Computed values

## Ta3W2Nb in Cmm2
DFT-PBEsol results
lowest q = 0 optical phonon frequency ν_opt (minus sign if imaginary): 57.00 cm-1
total EPC strength λ: 0.646
average distance an electron travels between collisions at room temperature: 5.480 nm

## TaIrRhZn in I-4m2, no. 119
DFT-PBEsol results
lowest q = 0 optical phonon frequency ν_opt (minus sign if imaginary): 133.9 cm-1
ρph(300 K) in the ab plane: 27.92 micro-ohm cm
c-axis resistivity due to electron-phonon scattering at room temperature: 4.712 micro-ohm cm
total EPC strength λ: 0.240
average distance an electron travels between collisions at room temperature: 13.70 nm

## CsCN in Pmmn, no. 59
hybrid DFT (HSE06) results
lowest q = 0 optical phonon frequency ν_opt (minus sign if imaginary): 29.86 cm-1

## orthorhombic tridymite (SiO2) in C2221, no. 20, -0.8% uniaxial deformation along [100]
DFT-PBEsol results
lowest q = 0 optical phonon frequency ν_opt (minus sign if imaginary): 48.32 cm-1

## Cu2GeS2Se in Imm2, no. 44, +1% equibiaxial strain in (001)
DFT (r2SCAN) results
lowest q = 0 optical phonon frequency ν_opt (minus sign if imaginary): 67.99 cm-1

## WCu2 in P6/mmm, no. 191, with the lattice vectors of TiCu2
hybrid DFT (HSE06) results
lowest q = 0 optical phonon frequency ν_opt (minus sign if imaginary): 57.83 cm-1

## SrPd2In in P63/mmc, +1% uniaxial strain along [11-20], other dimensions held
DFT-PBEsol results
lowest q = 0 optical phonon frequency ν_opt (minus sign if imaginary): 37.25 cm-1

## NaAuBaTeSe in P2, -0.8% uniaxial strain along [010]
DFT-PBEsol results
lowest q = 0 optical phonon frequency ν_opt (minus sign if imaginary): 35.43 cm-1
direction-averaged optical dielectric constant: 6.298
n_avg (long-wavelength limit, mean over directions): 2.510

## Cd4MnSe2Te3 in Imm2, no. 44
DFT (r2SCAN) results
remark: not the ground state
lowest q = 0 optical phonon frequency ν_opt (minus sign if imaginary): 29.55 cm-1

## Hf2RuCu in Fm-3m, no. 225, -1.6% uniaxial deformation along [110]
DFT (r2SCAN) results
lowest q = 0 optical phonon frequency ν_opt (minus sign if imaginary): 116.3 cm-1

## La2InGe in P4/mmm, no. 123
DFT (r2SCAN) results
lowest q = 0 optical phonon frequency ν_opt (minus sign if imaginary): 58.91 cm-1

## PdCuAl2 in P4/mmm, no. 123, with the lattice vectors of PdCuZn2
hybrid DFT (HSE06) results
lowest q = 0 optical phonon frequency ν_opt (minus sign if imaginary): 85.88 cm-1